{"formula": "Te5Se", "sg": "P1", "xc": "GGA-PBEsol", "mean interatomic distance between selenium and its 2 nearest neighbouring atoms [Å]": 2.710}